Relaxed structures from a DFT study of the reaction AsH* → As* + H* (decomposition of an adsorbed fragment; the group's H moves to a surface Si atom that is two bonds from its site) bridging the two atoms of one dimer (Si and Si) on otherwise clean Si0.5Ge0.5(001)-2×1, strained to the lattice of Si (−2.0%)

They can include metastable forms and reference structures, such as a clean host or a free molecule. Learned potentials proposed many of the starting structures, and made any amorphous part.

A slab (AsGe55H33Si57), relaxed in r2SCAN+rVV10 with the first 64 atoms held:
146
Lattice="15.3748 0 0 0 15.3748 0 0 0 25" pbc="T T F"
H 1.922 0.803 6.033
H 5.766 0.766 6
H 9.609 0.803 6.033
H 13.453 0.766 6
H 1.922 3.04 6.033
H 9.609 3.04 6.033
H 5.766 3.078 6
H 13.453 3.078 6
H 1.922 4.647 6.033
H 5.766 4.647 6.033
H 9.609 4.61 6
H 13.453 4.61 6
H 1.922 6.884 6.033
H 5.766 6.884 6.033
H 9.609 6.921 6
H 13.453 6.921 6
H 1.922 8.453 6
H 5.766 8.453 6
H 9.609 8.453 6
H 13.453 8.491 6.033
H 13.453 10.728 6.033
H 1.922 10.765 6
H 5.766 10.765 6
H 9.609 10.765 6
H 1.922 12.335 6.033
H 5.766 12.335 6.033
H 9.609 12.297 6
H 13.453 12.335 6.033
H 1.922 14.571 6.033
H 5.766 14.571 6.033
H 9.609 14.609 6
H 13.453 14.571 6.033
Si 1.922 1.922 7.018
Ge 5.766 1.922 7.018
Si 9.609 1.922 7.018
Ge 13.453 1.922 7.018
Si 1.922 5.766 7.018
Si 5.766 5.766 7.018
Ge 9.609 5.766 7.018
Ge 13.453 5.766 7.018
Ge 1.922 9.609 7.018
Ge 5.766 9.609 7.018
Ge 9.609 9.609 7.018
Si 13.453 9.609 7.018
Si 1.922 13.453 7.018
Si 5.766 13.453 7.018
Ge 9.609 13.453 7.018
Si 13.453 13.453 7.018
Si 0 1.922 8.424
Ge 3.844 1.922 8.424
Si 7.687 1.922 8.424
Ge 11.531 1.922 8.424
Ge 0 5.766 8.424
Si 3.844 5.766 8.424
Ge 7.687 5.766 8.424
Ge 11.531 5.766 8.424
Ge 0 9.609 8.424
Si 3.844 9.609 8.424
Si 7.687 9.609 8.424
Si 11.531 9.609 8.424
Ge 0 13.453 8.424
Ge 3.844 13.453 8.424
Si 7.687 13.453 8.424
Si 11.531 13.453 8.424
Si 7.678 0.001 9.791
Si 15.323 0.028 9.811
Ge 7.663 3.827 9.849
Ge 15.328 3.808 9.838
Si 3.875 3.862 9.772
Ge 3.848 7.689 9.821
Ge 11.549 7.716 9.84
Si 15.367 7.687 9.811
Ge 3.871 11.501 9.83
Si 7.686 11.53 9.769
Si 11.553 11.535 9.772
Si 15.361 11.533 9.819
Si 11.577 3.854 9.854
Ge 7.673 7.711 9.853
Ge 11.557 15.345 9.861
Ge 3.842 15.371 9.878
Si 1.852 0.027 11.146
Ge 1.972 3.807 11.142
Si 1.885 7.715 11.136
Si 1.903 11.51 11.12
Si 9.616 11.57 11.068
Si 9.572 0.017 11.154
Ge 9.634 3.816 11.232
Si 9.618 7.725 11.187
Si 13.478 0.007 11.3
Ge 5.712 3.806 11.289
Si 13.441 3.785 11.296
Ge 13.497 7.699 11.288
Ge 5.821 11.51 11.29
Ge 13.452 11.55 11.275
Ge 5.805 15.353 11.321
Ge 5.751 7.683 11.354
Si 9.571 9.677 12.424
Si 1.921 1.891 12.528
Ge 1.928 5.788 12.523
Si 1.909 9.624 12.465
Ge 1.903 13.446 12.494
Si 9.574 13.454 12.454
Si 9.614 1.869 12.569
Ge 9.634 5.862 12.641
Si 13.407 1.902 12.714
Ge 13.544 5.715 12.71
Si 13.517 9.621 12.71
Si 13.489 13.479 12.711
Ge 5.737 1.897 12.807
Ge 5.746 5.718 12.782
Ge 5.772 9.614 12.832
Ge 5.791 13.416 12.812
Ge 11.46 9.592 13.945
Ge 0.029 1.847 14.037
Si 0.107 9.527 14.004
Si 3.68 9.694 14.032
Si 7.868 9.737 14.033
Ge 11.456 13.623 13.989
Ge 11.435 1.871 14.088
Si 3.698 1.984 14.07
Ge 11.586 5.657 14.116
Si 0.111 5.891 14.098
Si 3.743 13.262 14.077
Si 7.839 13.302 14.068
Si 0.043 13.563 14.071
Ge 7.777 2.009 14.152
Ge 3.767 5.616 14.205
Ge 7.721 5.579 14.185
Si 0.956 3.865 14.837
Si 2.807 7.679 14.802
Si 0.94 11.554 14.777
Si 8.704 15.325 14.818
Ge 10.495 11.591 14.877
Ge 2.863 15.301 14.88
Si 8.306 7.688 15.084
Si 10.925 7.641 15.179
Si 10.822 3.794 15.37
Si 0.576 7.739 15.514
Si 8.214 11.503 15.597
Ge 3.215 3.729 15.74
Ge 3.211 11.474 15.66
Ge 0.481 15.362 15.69
Ge 10.976 15.371 15.69
Ge 8.356 3.797 15.814
H 11.542 3.773 16.678
As 9.564 7.118 16.906
